Computed values

According to WC, BeMnN2 (space group P6_3/mmc) has a calculated electronic band gap of 0.00 eV.
According to PBE, Ge$_{3}$Si$_{5}$ (space group Cm) (at 8 GPa) has a calculated electronic band gap of 0.20 eV.
At the GW (G0W0@PBE) level, As$_{2}$Sb$_{2}$SeTe$_{5}$ (space group Pm) ((001) in-plane biaxial strain of -1%) (remark: doubtful: the k-points may have missed a band edge, or a crossing of bands) shows a calculated electronic band gap of 0.29 eV.
At the HSE06@PBE level, LiInBr$_{2}$I$_{2}$ (space group P2/m) ((100) in-plane biaxial strain of +2%) shows a calculated electronic band gap of 2.30 eV.
At the WC level, CoNiSi$_{4}$ (space group R$\bar{3}$m) shows a calculated electronic band gap of 0.00 eV.
Experiment gives GeO2 (P42/mnm) a band gap of 4.68 eV (rutile). At the HSE06@PBE level, rutile GeO2 (space group P42/mnm) (started as rutile) shows a calculated electronic band gap of 3.17 eV.
According to PBE, AgAlSSe (space group R3m) (under biaxial strain of +3% in the (0001) plane, other dimensions fixed) has a calculated electronic band gap of 0.00 eV.
At the HSE06 level, Cd2STe (space group P3m1) shows a calculated electronic band gap of 0.88 eV.
At the PBE level, SnSiO$_{4}$ (space group Pmmm) (at 5 GPa) shows a calculated electronic band gap of 1.68 eV.
According to HSE06@PBE, Sr$_{2}$AgGaO$_{4}$ (space group P4/mmm) has a calculated electronic band gap of 2.80 eV.
At the PBE level, TaWMo2 (space group P2/m) (+2% biaxial strain in the (001) plane) shows a calculated electronic band gap of 0.00 eV.
According to HSE03, a 2D sheet of Cr$_{4}$S$_{3}$OBr$_{4}$ (remark: doubtful: the step to a band edge, which was taken from another method's bands, may not hold here) has a calculated electronic band gap of 1.78 eV.